DFT results

1. SiO$_{2}$(101) (α-cristobalite, 4.9 single silanols/nm²), band of the bend of OH bonded to Si (the higher in wavenumber of 2 such; one mode per cell) at the reacting site after the step Hf-O-H* + InMe3 → Hf-O-InMe2* + CH4 (earlier: HfCl4 binds at O-H and loses Cl as HCl, then H2O replaces the grafted group's Cl with OH, releasing HCl (three times)), lateral cell size 1.6 nm²: rev-vdW-DF2 (remark: such values missed their lab check in r2SCAN+rVV10; the product may have lower forms) harmonic frequency 1047 1/cm